## monoclinic Cu₂Sc₂SeSTe₂ (C2)
DFT (r2SCAN) results
remark: without LO-TO splitting
highest phonon wavenumber at q = 0 (without LO–TO splitting): 361 cm⁻¹

## RbLi2VO4 (I-42m)
DFT (PBEsol) results
remark: without LO-TO splitting
highest phonon wavenumber at q = 0 (without LO–TO splitting): 816 cm⁻¹